DFT results

SiCl₂N(C(CH₃)(NCH₃))(CH₃)_ads → SiClN(C(CH₃)(NCH₃))(CH₃)_ads + Cl_ads on IrSi(011) (Si termination, b < a < c) | RPBE//rev-vdW-DF2 (remark: not checked against measurements) | reaction energy with each species adsorbed separately: -0.94 eV
amorphous Ga-Zn mixed oxide with a molar Ga-to-Zn ratio of 1:1, Zn atom (bonded to 4 O at 1.94 to 2.03 Å), pristine structure from quench run 1 | HSE06 on r²SCAN geometries (remark: such values missed their lab check; a learned potential made the glass; the sign means little, as η is near 1) | C_Q(⁶⁷Zn): -17.9 MHz
amorphous Si₃N₄ film surface with NH₂ and NH site densities of 4.3 and 4.3 nm⁻², respectively, reaction N-H* + GeCl4 → N-GeCl3* + HCl, lateral cell area: 1.16 nm² | ωB97M-V//r²SCAN+rVV10 (remark: not checked against measurements; its edge-sharing tetrahedra may be unusually reactive; one patch of a glass that a learned potential made; the adsorbed by-product has given its proton to another atom; the slab has a lower form) | ΔE_r for forming the adsorbed products from the non-interacting reactants: -0.48 eV | energy of desorption of the volatile product: 0.29 eV
initially bare Si0.5Ge0.5(100), with buckled dimers (p(2×2)), after adsorbing 1.6 Br per nm², lateral cell area of 1.23 nm² | RPBE//r²SCAN+rVV10 (remark: one random arrangement of the alloy; r2SCAN+rVV10 missed its lab check on level shifts) | change in vacuum level on surface modification, aligned to the potential in the slab interior: 0.34 eV
gaseous RuMe(CO), name: carbonyl(methyl)ruthenium | CCSD(T)//ωB97X-D3(BJ) (remark: not checked against measurements; a ground state's spin is unsure) | adiabatic electron affinity: 1.26 eV | vertical electron detachment energy of the anion: 1.97 eV
an extra Ta atom in amorphous Ru37Ta37N26, relaxed from the largest voids, mean over sites | RPBE on r²SCAN geometries (remark: not checked against measurements; a learned potential made the glass) | heat of solution relative to bulk Ta: 0.29 eV
amorphous Al₂O₃ with 7.2 OH/nm², reaction O-H* + MoO2Cl2 → O-MoO2Cl* + HCl at a full inhibitor layer of 1,2,4-triazole (bound by triazole + OH* → C2H2N3* + H2O; 2.7 per nm²), surface cell area 1.11 nm², p = 10 Pa | transition-state theory on optB88-vdW//r²SCAN+rVV10 (remark: not checked against measurements; one patch of a glass that a learned potential made; the slab has a lower form; with estimated vibrations) | Arrhenius activation energy of the gaseous product's desorption step, 400 °C: 0.32 eV | base-10 logarithm of the product desorption rate constant in s⁻¹ at 400 °C: 12.7
carbon (space group Fd3̄m), F substitutional, charge 0, spin 3/2, about C3v symmetry, nucleus: C with 4 C at 1.48 to 1.56 Å, 1.48 Å from the atom with the most spin, mean of 6 alike | HSE06 (remark: a state with opposed spins is lower; not HSE06's ground state) | isotropic HFCC for ¹³C: -9.84 MHz | b(¹³C) (where A∥ = a + 2b): 0.49 MHz | Voronoi atomic spin population ρ: -0.006 electrons | local s-channel spin population (PAW-sphere projection): -0.005 electrons | PAW-sphere p spin population of the atom: -0.019 electrons
Co + Ge system (two neutral atoms in free space), lowest-energy state found, with respect to the isolated atoms | scalar-relativistic Hartree-Fock (remark: not checked against measurements) | two-body interaction energy at 0.6 Å separation: 745.2 eV | two-body interaction energy at 0.7 Å separation: 443.7 eV | two-body interaction energy at 0.8 Å separation: 269.0 eV | two-body interaction energy at 0.9 Å separation: 163.7 eV | two-body interaction energy at 1 Å separation: 101.6 eV | two-body interaction energy at 1.1 Å separation: 63.98 eV
LaAg2In (space group Fm-3m), r2SCAN structure | r²SCAN+SOC (remark: the lattice has imaginary phonons at 295 K in one or more functionals) | ballistic conductance per unit area across the (001) plane: 0.388 ×10¹⁵ S/m² | ballistic conductance per unit area across the (110) plane: 0.389 ×10¹⁵ S/m² | ballistic conductance per unit area across the (111) plane: 0.404 ×10¹⁵ S/m²
freestanding (211)-oriented antipolar Pbca HfO₂ thin film with a thickness of 5 cation layers, planes indexed in a 10.0 × 5.2 × 5.0 Å lattice, strained by +1.5% along both in-plane axes, bare surfaces | r²SCAN+rVV10 (remark: not checked against measurements) | mean metal–ligand bond distance ⟨d⟩ in metal layer 1 numbered from the surface and averaged over the two faces: 2.116 angstrom | mean metal–ligand bond distance ⟨d⟩ in metal layer 2 numbered from the surface and averaged over the two faces: 2.142 angstrom | mean metal–ligand bond distance ⟨d⟩ in metal layer 3 numbered from the surface and averaged over the two faces: 2.143 angstrom
one iodine atom incorporated on the niobium sublattice of NbSi₂ at 0.7 Å below the silicon-terminated (101̄2) face, I shifts off the site during geometry optimization | rev-vdW-DF2 (remark: this method missed its lab check on pure metals; a host atom moved far off its site; reference state: a host atom moved far off its site) | ΔE_seg (this site minus the equivalent site at 4.1 Å depth): -5.40 eV
the reaction CH3NH2* → CH3* + NH2* on Al/Ir-terminated IrAl(110) | optB88-vdW//rev-vdW-DF2 (remark: not checked against measurements) | reaction energy with each species adsorbed separately: -0.05 eV
dititanium nitride (space group P4₂/mnm), O trapped at a vacancy of Ti, relative to the vacancy-free host, O adjacent to 5 Ti and 2 N, H₂O as O source and H₂ as by-product, pure Ti as reservoir for the removed Ti | r2SCAN (remark: not checked against measurements) | solution energy without ZPE correction: 1.59 eV | ZPE-corrected solution energy: 1.37 eV
amorphous TiO₂ with 4.1 OH/nm², reaction O-[C6H11]* + HfCl4 → O-HfCl3* + [C6H11]Cl at a full inhibitor layer of 3-hexyne (bound by hexyne + H* → C6H11*; 2.7 per nm²), lateral cell area: 1.46 nm² | HSE06-D3(BJ)//r²SCAN+rVV10 (remark: not checked against measurements; one patch of a glass that a learned potential made) | ΔE_r for forming the adsorbed products from the non-interacting reactants: -1.19 eV | E(separated products) − E(separated reactants): -0.54 eV
HBr adsorbed on Cl-terminated Si(100)-(2×1) with one Cl per dimer atom, 0.85 intact molecules per nm² | r²SCAN+rVV10 (remark: not checked against measurements) | adsorption energy E_ads (negative = exothermic): -0.17 eV
Ir (space group Fm-3m), free-standing 3.11 nm thick (111) film, 14 atomic layers, 300 K, current along [1-21] | r2SCAN (remark: not checked against measurements) | ballistic conductance per unit width: 68.0 G₀/nm | area-normalized ballistic conductance: 1.69 ×10¹⁵ S/m² | Sharvin conductance per unit area relative to the bulk value: 0.852 | conductivity relative to bulk at the same constant relaxation time: 0.743
C₂H₆ adsorbate on Ru/Si-terminated RuSi(110) in the CsCl structure | optB88-vdW//rev-vdW-DF2 (remark: the same calculation in rev-vdW-DF2 missed its lab check on binding energies) | free energy of adsorption with harmonic vibrational contributions at 200 °C and 10 Pa: 0.68 eV | free energy of adsorption with harmonic vibrational contributions at 300 °C and 10 Pa: 0.87 eV | free energy of adsorption with harmonic vibrational contributions at 400 °C and 10 Pa: 1.06 eV
TaP (space group I41md), free-standing 1.2 nm diameter [100] nanowire, 24 atoms per repeat, as Ta12P12 | r2SCAN (remark: this method missed its lab check on elements' work functions; magnetic here, unlike the bulk, perhaps spuriously; not relaxed again in its lowest spin state) | work function Φ: 4.48 eV
amorphous SiO₂ with 4.1 OH/nm², reaction O-H* + MoCl5 → O-MoCl4* + HCl at a full inhibitor layer of tris(dimethylamino)(methyl)silane (bound by SiMe(NMe2)3 + H* → SiC5H15N2* + C2H7N; 1.4 per nm²), surface cell area 1.45 nm², p = 10 Pa | transition-state theory on r²SCAN+rVV10 (remark: not checked against measurements; from a constrained structure, not a true saddle; one patch of a glass that a learned potential made; the adsorbed precursor is ionized, so this holds only at about one per cell; the slab has a lower form; with estimated vibrations) | log10 of the site-normalised net rate (s⁻¹) at 250 °C, parallel reactions not considered: 0.8 | log10 of the site-normalised net rate (s⁻¹) at 400 °C, parallel reactions not considered: 0.4 | log10 of the site-normalised net rate (s⁻¹) at 550 °C, parallel reactions not considered: 0.3
bare Mo(110) slab, surface Mo atom (bonded to H and 10 Mo; level with the adsorbate-free surface's top heavy atom; one of 2 alike) beside reacted HF (split into F (on Mo) and H (on Mo)), θ = 0.89 nm⁻² | r²SCAN+rVV10 (remark: other products may be lower) | interatomic distance between bonded Mo and H atoms: 1.91 angstrom | minimum Mo–Mo bond length: 2.66 angstrom | max. Mo-Mo bond distance: 3.14 angstrom
gas-phase reaction SeMeF → SeMe + F | a collision-limit estimate on CCSD(T)//PBE0-D3(BJ) (remark: not checked against measurements) | upper bound on log10(k∞/s⁻¹) at 200 °C: -20.0 | upper bound on log10(k∞/s⁻¹) at 300 °C: -13.7 | upper bound on log10(k∞/s⁻¹) at 400 °C: -9.2
oxygen vacancy in amorphous Ga₂O₃, sample #7 (180 atoms), Fermi level at the CBM, relative to ½O₂ | r2SCAN (remark: a learned potential made the glass; not checked against measurements; corrected for the glass's own relaxation) | site-minimum formation energy, charge 0: 2.81 eV
IGZO (space group P2/m), interstitial N, cation-ordered structure, total magnetic moment 0 μB for q = +5 and 1 μB for q = +4 | DD-r²SCAN (remark: a lower electronic state was found; one charge is never the lowest (negative U); an unsure charge correction; such values missed their lab check) | vertical emission energy for radiative electron capture at charge state +5: 1.72 eV | vertical photoionization energy for hole emission from charge state +5: 2.36 eV